Computed values

- HfSiO4 [I41/amd], interstitial Au: r2SCAN (remark: this charge state isn't settled) shortest Au–Si separation, defect charge -3 2.35 angstrom, shortest Au–Si separation, defect charge -4 2.35 angstrom, shortest Au–Si separation, defect charge -5 2.35 angstrom